compound & space group & theory & remark & energy of mixing ΔE_mix (reference states: InGa3As4 and AlGa3As4, both in space group P-4m2) [meV atom⁻¹] \\
\hline
AlAs8Ga6In & I-42m, #121 & DFT (PBEsol) & doubtful: it includes the strain energy of another functional's geometry & -0.472 \\